Calculated properties

Crystal	Symmetry	Case	Theory	Calculated paramagnetic-phase band gap from dynamical mean-field theory [eV]	Largest long-lived local moment along one axis in paramagnetic DMFT [μ_B]	Maximum root-mean-square z component of the instantaneous local moment in DMFT [μ_B]
Mn$_{2}$Fe$_{2}$Ge	I4/mmm, No. 139	double counting: fixed, kelvin: 600	PBEsol+DMFT at 600 K with a fixed double counting, paramagnetic	0.0	3.2	3.48